compound	space group	method	E<sub>form</sub> [eV per atom]	expt.
MnP-type CrP	Pnma	PET-OMat-S (machine-learned potential)	-0.56	formation enthalpy = -106.7 kJ/mol (298 K)